First-principles data

Crystal & Symmetry & Theory & Volume per atom [Å^3/atom] \\
\hline
MnSbSe2Cl & C2/m & r2SCAN+rVV10 & 24.6 \\
monoclinic NaOH·2H$_2$O & #8 & r2SCAN+rVV10 & 7.8 \\
orthorhombic TaZnAl & #74 & DFT (PBE) & 15.2 \\
hexagonal tungsten bronze KW$_3$O$_9$ & #191 & r2SCAN+rVV10 & 13.8 \\
tetragonal ordered Mg$_{1.5}$Hg$_{0.5}$Rh & #123 & r2SCAN meta-GGA & 16.4 \\
cubic AgIn$_2$SbBr$_6$ & #225 & r2SCAN+rVV10 & 33.1 \\
Pd6SnPo2 & I4mm & r2SCAN meta-GGA & 19.7 \\
orthorhombic LiPaP$_2$ & #60 & r2SCAN meta-GGA & 20.7 \\